## bare (100)-oriented Si surface reconstructed into a p(2×2) pattern of tilted dimers, reaction PCl3 → PCl2* + Cl*, supercell area of 1.18 nm²
HSE06-D3(BJ)//r²SCAN+rVV10 results
remark: not checked against measurements
reaction energy (from the separated reactants to the adsorbed products): -3.40 eV

## bond scission of adsorbed CHCHCHCCHCHO that gives CHCHCHCCHCO* and H* on iridium (111)
optB88-vdW//rev-vdW-DF2 results
remark: not checked against measurements
reaction energy (each species adsorbed separately): -0.41 eV